Ti3N2F2 (R-3m, No. 166) was studied in r²SCAN, where its formation energy per atom equals -2.4 eV atom⁻¹.
MnAuSe2 (P6_3/mmc, No. 194) was studied in r²SCAN, where its formation energy per atom equals -0.5 eV atom⁻¹.
AgCu3Al4O8 (R-3m, No. 166) was studied in DD-r2SCANH with spin-orbit coupling, where its calculated band gap equals 3.7 eV.
The (101) surface of Cs4KSnWO3F9 (Pm) was studied in r²SCAN, where its surface energy equals 0.2 J/m2.
NaCaHO (Pm, No. 6) was studied in r²SCAN, where its volumetric mass density equals 2.41 g cm⁻³, its ΔE vs. competing phases equals 22 meV atom⁻¹ and its cohesive energy of the solid equals 3.81 eV atom⁻¹.
The (311) surface of Ti16Ru15Sb (Fm-3m) was studied in GGA-PBEsol, where its surface energy equals 2.8 J/m2.
CuIrTe4 (P2_1/c, No. 14) was studied in r2SCAN+rVV10, where its volumetric mass density equals 9.10 g cm⁻³, its ΔE vs. competing phases equals 7 meV atom⁻¹, its cohesive energy of the solid equals 3.83 eV atom⁻¹ and its electronic DOS g(EF) equals 0.12 per eV per atom.
Within r²SCAN, ThCu4Zn (F-43m, No. 216) is found to have a calculated band gap of 0.0 eV.
Rh4CuIn5(310) surface (P4/m, No. 83) was studied in r²SCAN (remark: on (310), next to Rh), where its H2 dissociation barrier relative to the adsorbed molecule at the r2SCAN level equals 0.02 eV, its ETS for H2 dissociation in r2SCAN equals -0.42 eV and its r2SCAN energy of H2 fragments coadsorbed on neighboring sites equals -0.68 eV.
Cs2Sc3O2N2 (P-3m1) was studied in r2SCAN+rVV10, where its compression modulus equals 17 GPa.
Within r²SCAN, Ac2NF (R-3m) is found to have a volume of 21 A^3/atom.
Ta9Au2 (P4/nmm) was studied in r²SCAN, where its formation energy per atom equals -0.1 eV atom⁻¹.